Calculated properties

Task: estimate the PBEsol result for NiAl (CsCl prototype), Σ3 (112)[1-10] symmetric tilt grain boundary, Sn on Ni site (solute coverage of one atom per 0.80 nm²) (remark: not checked against measurements).
Answer: energy change on moving the solute from a substitutional site in bulk NiAl to the most stable segregation site -0.73 eV

Q: What does PBEsol ΔSCF on r²SCAN geometries give for an O atom (bonded to 3 Hf at 2.12 to 2.42 Å and 1 Ti at 2.14 Å; 2.5 Å from the defect's centre; 2.2 Å into the amorphous HfO2 from the electrode's outer plane) at an O vacancy (4.3 Å into the amorphous HfO2 from the electrode's outer plane) in a stack of TiN(001)/a-HfO2/TiN(001) stack (remark: atoms' shifts narrowly missed their lab check; one small model of the interface; the stack has a lower, rebuilt form)?
A: The O 1s BE shift vs. the same atom without the defect is 0.04 eV, the initial-state component of the O 1s CLS vs. the same atom in the defect-free cell is 0.09 eV and the contribution of final-state screening to the oxygen 1s XPS shift compared with the same atom without the defect is -0.05 eV.

Q: What does r²SCAN+rVV10 give for polar o-ZrO2 with 6.25% of the cations replaced by Y and 1.56% of the O sites left vacant as compensation ((111) film, +1% biaxial strain, Zr30Y2O63 SQS cell, homogeneous polarization switching via Pbcm with O crossing the cation planes) (remark: this method missed its lab check; real films switch at far lower fields)?
A: The intrinsic coercive field for forward switching, from the steepest slope of the energy path is 16.4 MV/cm and the backward intrinsic coercive field (maximum-slope estimate from the switching path) is 15.0 MV/cm.

Task: estimate the r²SCAN+rVV10 result for the reaction Al* + F* + HBr(g) → AlBr* + HF(g) at the added Al atom (originally bonded to 5 F) on α-AlF3(01-12) plus one AlF3 unit (periodic surface cell, 1.92 nm² in area) (remark: not checked against measurements).
Answer: ligand uptake energy (negative = exothermic) 0.36 eV

Q: What does r²SCAN+rVV10 give for the reaction Mo(MeCp)(CO)2(NO) → Mo(MeCp)(CO)2(NO)* (between the inhibitors; Mo(MeCp)(CO)2(NO) = dicarbonyl(methylcyclopentadienyl)(nitrosyl)molybdenum) at a full inhibitor layer of butanethiol (bound by BuSH → C4H9S* + ½ H2; 5.9 per nm²), less one molecule per cell, on clean Mo(110) (1.54 nm² of surface per supercell) (remark: not checked against measurements; other bonds change too; the inhibitors move aside, over an unknown barrier)?
A: The energy change of reaction from isolated reactants to adsorbed products is -2.01 eV.

Q: What does r²SCAN ΔSCF on r²SCAN+rVV10 geometries give for a surface Al atom (bonded to 3 N, and to C of the adsorbate; 0.1 Å below the adsorbate-free surface's top heavy atom) beside intact adsorbed CO on bare AlN(10-10) surface (surface coverage 1.08 nm⁻²) (remark: its lab check passed, but had no case like this; its calibration, in a metal, may not carry over)?
A: The Al 2p3/2 XPS peak position on a binding-energy scale zeroed at the adsorbate-free surface's vacuum level and calibrated with one measured line is 78.11 eV.

Q: What does r²SCAN + harmonic transition-state theory give for an ordinary bond between two As atoms in the near-interface region of Al2O3 on (001)-oriented, As-terminated In0.5Ga0.5As (1.2 Å into the In0.5Ga0.5As from interface 2, the lower As-terminated (001) face of In0.5Ga0.5As against Al2O3, total charge 0, reaction: As-As + H2 → As-H + H-As) (remark: one path at one site in one model; a higher saddle may be missing; more than one step, with one saddle converged; only H's modes are counted; no tunnelling; not checked against measurements)?
A: The k_H/k_D for the forward reaction at 125 °C is 1.9, the k_H/k_D for the forward reaction at 400 °C is 1.9, the reverse H/D kinetic isotope effect at 125 °C is 1.7 and the reverse H/D kinetic isotope effect at 400 °C is 1.6.

Task: estimate the r²SCAN+rVV10 result for an unsupported (110) nanosheet comprising 4 cationic layers of t-Hf0.5Zr0.5O2 (P42/nmc) (hkl relative to a 3.6 Å × 3.6 Å × 5.2 Å cell, alternating Hf and Zr cation planes, each surface covered with 2 H2O per 26 Å² cell) (remark: not checked against measurements; sensitive to the arrangement of H; the k-mesh can miss a band edge).
Answer: average bulk-based EA of the two surfaces 1.10 eV

Task: estimate the transition-state theory on optB88-vdW//r²SCAN+rVV10 result for tris(dimethylamino)(methyl)silane adsorbed on clean W(110) (1.13 nm² of surface per supercell) (remark: not checked against measurements).
Answer: Arrhenius parameter E_a of molecular desorption at 250 °C 1.47 eV, log10 k_des (k_des in s⁻¹) for desorption of the intact molecule at 150 °C 4.3, log10 k_des (k_des in s⁻¹) for desorption of the intact molecule at 250 °C 7.6, log10 k_des (k_des in s⁻¹) for desorption of the intact molecule at 350 °C 9.9 and log10 k_des (k_des in s⁻¹) for desorption of the intact molecule at 450 °C 11.5

Q: What does optB88-vdW//rev-vdW-DF2 give for the conversion of the adsorbed aluminum complex Al(acac)(CH3)2 to Al(CH3)2* and acac* on CoAl(110) terminated by a plane of aluminum and cobalt atoms (acac: acetylacetonate) (remark: the same calculation in rev-vdW-DF2 missed its lab check; the program warned about an electronic state; only an estimate, as no saddle converged)?
A: The intrinsic activation energy of the surface step, from the adsorbed reactant is 1.03 eV and the energy of the activated complex relative to the reactant in the gas phase is -0.78 eV.

Task: estimate the HSE06 on r²SCAN geometries result for an O atom (bonded to 1 In, 1 Ga and 1 Zn; to 1 In, 1 Ga and 2 Zn without the defect; 3.34 Å from the defect) at interstitial H (charge +1; as a hydroxyl; nearest metals In at 2.6 Å, Zn at 2.6 Å, Ga at 2.7 Å, In at 2.8 Å and Zn at 2.8 Å) in low-density a-InGaZnO4 (ρ = 5.24 g/cm³) (remark: such values missed their lab check; a learned potential made the glass).
Answer: ¹⁷O QCC (C_Q) 4.51 MHz

Q: What does r2SCAN give for a defect pair of substitutional Bi and the vacancy (Bi_Si–Va_Si) in elemental silicon (total magnetization (μB): 2 for q = +1, 1 for q = 0) (remark: the spin is unsure; may be a broken-symmetry spin state; such barriers missed their lab check, and real ones can be far lower)?
A: The classical barrier for hole capture at charge state 0 (configuration-coordinate diagram) is 0.00 eV and the Marcus-theory energy barrier to hole capture, initial charge 0 is 0.00 eV.

Q: What does HSE06-D3(BJ)//r²SCAN+rVV10 give for the etch step (*Ge)SiF3 + HF(g) → *GeH + SiF4(g) (HF breaking the last Si-Ge back bond; once the site has reacted with 2 F2) on Si0.5Ge0.5(100)-(2×1), with one F on each dimer atom (at a site where one Si atom starts bonded to F at 1.56, F at 1.59, F at 1.59, Ge at 2.36 Å, 1.22 nm² cell) (remark: r2SCAN+rVV10 missed its lab check on barriers; a higher saddle may lie on the way; one random arrangement of the alloy; other bonds change too; the saddle covers only a later part of the step; the saddle covers only part of the step)?
A: The reverse barrier from the adsorbed products is 2.00 eV.

Q: What does CCSD(T)//ωB97X-D3(BJ) give for the gas-phase DEA pathway from AlCl(NH3) to Cl plus an Al(NH3)⁻ ion consisting of weakly bound subunits (remark: not checked against measurements)?
A: The thermodynamic energy threshold E_thr at 0 K is 4.99 eV.

Q: What does HSE06 on r²SCAN geometries give for an O atom (bonded to 4 In at 2.12 to 2.26 Å) in a-In–Ga–Zn–O with cation ratio In:Ga:Zn = 10:1:1 (defect-free, melt-quenched sample 4) (remark: such values missed their lab check; a learned potential made the glass)?
A: The ¹⁷O QCC (C_Q) is 1.50 MHz.

Task: estimate the DD-r²SCAN result for Hg on the Ga site (Hg_Ga) in β-gallium sesquioxide (space group #12) (Ga site, CN = 6 (O), d_avg = 2.00 Å, M = 1 μB (q = 0), 0 μB (q = -1)).
Answer: mass-weighted atomic displacement between the relaxed 0 and -1 charge states 3.13 amu^½ Å and ΔR_max between charge states 0 and -1 0.20 Å

Task: estimate the r2SCAN result for t-phase Hf0.5Zr0.5O2 (P42/nmc) with 18.8% Nd (cation-site basis) and 4.69% compensating O vacancies (O-site basis) (cell and ions relaxed to zero stress, single Hf13Zr13Nd6O61 SQS cell) (remark: not checked against measurements; the tetragonal cell is distorted, and is tetragonal only on average; nearer to cubic than to tetragonal; 4f levels left out).
Answer: calculated E_g (counting any defect levels) 4.23 eV

Task: estimate the LAK on r²SCAN geometries result for an O atom (bonded to 2 Ga and 1 Zn at 1.83 to 2.11 Å) in a-In–Ga–Zn–O with cation ratio In:Ga:Zn = 1:1:2 (defect-free, melt-quenched sample 6) (remark: such values missed their lab check; a learned potential made the glass).
Answer: ¹⁷O QCC (C_Q) -3.91 MHz

Q: What does PBEsol ΔSCF on HSE06 geometries give for an O atom (bonded to 2 Si at 1.60 to 1.61 Å with an angle of 141°; 2.6 Å into the amorphous SiO2 from the SiO2/HfO2 interface nearest the channel's lower face) in a stack of HfO2/SiO2/Si(110) (remark: atoms' shifts narrowly missed their lab check; one small model of the interface)?
A: The O 1s XPS chemical shift referenced to the mean line in the interior of the amorphous SiO2 above the channel is -0.26 eV, the initial-state contribution to the O 1s core-level shift relative to the mean line position inside the amorphous SiO2 on the upper face of the channel is -0.37 eV and the core-hole relaxation part of the O 1s chemical shift with respect to the interior average of the amorphous SiO2 on the channel's upper surface is 0.11 eV.

Task: estimate the r²SCAN+rVV10 with HSE06 band edges result for Mo at an interstitial site (Mo_i) in indium monophosphide (chemical potentials referenced to the elemental phases) (remark: a lower state may be missing; not checked against measurements).
Answer: E_form (E_F at midgap) 3.29 eV and most stable charge state with the Fermi level at midgap 1 e

Task: estimate the harmonic transition-state theory on RPBE//rev-vdW-DF2 result for the reaction IrCp(CO)* → Ir(Cp)* + CO* on Al/Ir-terminated IrAl(110).
Answer: log10(k_f/s⁻¹) at 200 °C 11.7, log10(k_f/s⁻¹) at 300 °C 11.9, log10(k_f/s⁻¹) at 400 °C 12.0 and log10 of the reverse rate constant in s⁻¹ at 300 °C, per site at unit coverages 6.6

Q: What does r²SCAN on r²SCAN+rVV10 geometries give for a surface N atom (bonded to 3 Ti, and to Si of the adsorbate; 0.1 Å above the adsorbate-free surface's top heavy atom) beside the adsorbed product of the step N-H* + SiMe3(NMe2) → N-SiMe3* + HNMe2 on TiN(111) with NH adsorbed at 100% of the lattice positions that the next N atoms would occupy (surface coverage 1.08 nm⁻²) (remark: an idealized termination; the product may have lower forms)?
A: The Bader atomic charge q(N) in the electronic ground state is -1.87 e and the N Bader charge (core-hole state, incl. hole charge) is -1.54 e.

Q: What does r2SCAN give for the intrinsic stacking fault (ISF) on (111) in zinc monosulfide (space group #216) (ε_⊥ = −3% (tension positive), energies as enthalpies at the resulting constant normal stress)?
A: The excess volume per unit fault area, ΔV/A is 0.027 Å and the fault-induced potential step ΔV (electron potential energy), crossing towards the cation face is 0.030 eV.

Task: estimate the HSE06 + Boltzmann transport with a constant mean free path result for tr6-calcium disilicide (cell and coordinates from the r²SCAN meta-GGA) (remark: the same calculation in r2SCAN missed its lab check; so anisotropic that a polycrystal's value can lie far from the mean).
Answer: initial slope dρ_H/dB of the ordinary Hall resistivity for B ∥ a at 295 K (negative if electron-like) 11.4 ×10⁻¹⁰ m³/C, weak-field ordinary Hall constant at 295 K for a c-axis field (positive if hole-like) -23.0 ×10⁻¹⁰ m³/C and low-field ordinary Hall constant at 295 K, averaged over field directions (positive if hole-like) -0.031 ×10⁻¹⁰ m³/C

Q: What does ωB97M-V/SMD//B3LYP-D4 give for the aqueous cleavage of the Si-O bond of SiH-O at a corner of the cage Si4O6, whose other corners bear H (a cluster model of hydrogen silsesquioxane) by acid hydrolysis with H3O⁺ (3 additional explicit H₂O, etchant at 1 mol L⁻¹, associative reaction path) (remark: this method missed its lab check; probably too high, as the hydronium must stay beside the bond)?
A: The overall free-energy barrier ΔG‡ (25 °C, largest climb from the reactants or any earlier minimum) is 62.6 kJ mol⁻¹, the log10 of the Eyring rate constant per bond (s⁻¹) at 25 °C and 1 M etchant is 1.8 and the log_10 of the per-bond second-order Eyring rate constant (M⁻¹ s⁻¹) at 25 °C in the dilute limit is 1.8.

Q: What does HSE06 give for W on the Si site (W_Si) in 3C-carborundum (most stable geometry for each charge state) (remark: not checked against measurements)?
A: The ε(+1/0) − E_VBM at ΔV/V = -1.5% (hydrostatic) is 1.794 eV, the ε(+1/0) − E_VBM at ΔV/V = +1.5% (hydrostatic) is 1.730 eV, the charge transition level ε(+1/0) relative to the VBM at -2% biaxial strain in the (001) plane, most favorable defect orientation is 1.814 eV, the charge transition level ε(+1/0) relative to the VBM at +2% biaxial strain in the (001) plane, most favorable defect orientation is 1.625 eV, the thermodynamic transition level (+1/0) relative to the valence band maximum, uniaxial stress along [110] giving -1% strain, energetically preferred orientation is 1.730 eV and the thermodynamic transition level (+1/0) relative to the valence band maximum, uniaxial stress along [110] giving +1% strain, energetically preferred orientation is 1.723 eV.

Task: estimate the rev-vdW-DF2 result for Rh(cyclo[CCHCHCHCH])(C2H4)2 adsorbed on Al/Rh-terminated RhAl(110) (remark: this method missed its lab check).
Answer: E_form (ref. Rh(s), CH4(g), H2(g)) 9.07 eV

Q: What does rev-vdW-DF2 give for an ordered monolayer of the sulfonic acid C8H18O3S (R-SO3H → RSO3* + H*, R = octyl, H* on a surface anion) on (-111) face of bare monoclinic HfO2 (2.29 × 10¹⁴ molecules/cm², 1 per cell) (remark: not checked against measurements)?
A: The ΔE_rxn per molecule (vs uncoated surface + gas, negative if favourable) is -3.71 eV and the SAM formation energy per area vs the unfunctionalized surface and gas-phase precursor (favorable when negative) is -8.5 eV/nm².

Q: What does r²SCAN with a full core hole give for an O atom (of a hydroxyl; neighbours Zn at 1.94 Å (which has 5 O), In at 2.11 Å (5 O); H at 1.017 Å; 1.02 Å from the defect) at interstitial H (charge +1; as a hydroxyl; nearest metals Zn at 2.3 Å, In at 2.4 Å, Ga at 2.5 Å, Zn at 2.7 Å and In at 3.0 Å) in a-In–Ga–Zn–O with cation ratio In:Ga:Zn = 4:2:3 (broadened by 1 eV, energy scale aligned to the experimental peak of ZnO) (remark: not checked against measurements; a learned potential made the glass; includes a lasting rearrangement of the glass)?
A: The O K-edge XAS peak cross-section (1st of 3 peaks) is 0.95 Mb, the σ_abs at O K-edge peak 2 of 3 is 0.78 Mb and the O K-edge XANES peak cross-section (peak 3 of 3) is 1.18 Mb.

Task: estimate the ωB97M-V/SMD//B3LYP-D4 with no outer waters result for the formation of [Ge(HO2)2(OH)2(H2O)] and H2O from [Ge(HO2)(OH)3(H2O)] and H2O2 in aqueous solution (ligand, in any protonation state: peroxide) (remark: not checked against measurements, and ωB97M-V/SMD's mean absolute error on binding constants is 8.1 log units).
Answer: log_10 K (25 °C) -3.3 and Δ_rG° at 25 °C 18.6 kJ mol⁻¹

Task: estimate the r²SCAN-D4//ωB97X-D3(BJ) result for gaseous CoCp(N2) (name: (cyclopentadienyl)(dinitrogen)cobalt) (remark: not checked against measurements; not a one-electron transition, so may not be a spectrum's first strong band).
Answer: vertical electron detachment energy of the anion 1.03 eV

Q: What does rev-vdW-DF2 with spin-orbit coupling give for a parallel bilayer of MoSi2N4 in AbBcBbA BcCaCcB stacking (sites lettered from the bottom, anions in capitals, doped by two symmetric gates, carriers at 300 K, atoms held fixed, steps are vacuum above minus below, each extrapolated to the plane midway between the outermost atoms) (remark: the same calculation in r2SCAN+rVV10 missed its lab check)?
A: The out-of-plane potential step at hole sheet concentration p_s = 3×10¹³ cm⁻² is 14.1 mV, the out-of-plane potential step at hole sheet concentration p_s = 1×10¹³ cm⁻² is 42.5 mV, the out-of-plane potential step at hole sheet concentration p_s = 0.3×10¹³ cm⁻² is 91.9 mV, the electrostatic potential step without doping is 135.6 mV, the out-of-plane potential step at electron sheet concentration n_s = 0.3×10¹³ cm⁻² is 82.0 mV and the out-of-plane potential step at electron sheet concentration n_s = 1×10¹³ cm⁻² is 37.2 mV.